Calculated properties

crystal & symmetry & case & functional & substitution energy E$_{sub}$ [eV] \\
\hline
AlMo$_6$Ti & Pm$\bar{3}$ & Zn$_{Al}$, on 1 of 4 sublattice sites & DFT (r2SCAN) & 0.9 \\
Cu2CdGeTe4 & I-42m & Re substituting for Cd, 1 in 4 & PET-OMat-S (machine-learned potential) & 2.9 \\